| crystal | case | theory | remark | ZPE correction to the energy of the reactant complex (relative to the isolated molecule and pristine glass) [eV] | ZPE(TS) − ZPE(free gas) − ZPE(empty glass) [eV] | ZPE of products minus ZPE of reactants (free gas and empty glass as reactants, by-product removed to the gas phase) [eV] |
|---|---|---|---|---|---|---|
| silicon-rich hydrogenated amorphous silicon nitride (SiN:H) with 13% H (modelled as Si52N56H16) | reaction Si-H + HBr → Si-Br + H2 of one molecule with one Si-H bond, at one 1.48 Å bond picked for a low transition state, with the attacked Si bonded to 1 H and 3 N, and the leaving H to 1 Si | r2SCAN+rVV10 | the glass is a bond-switching model | 0.05 | 0.03 | -0.10 |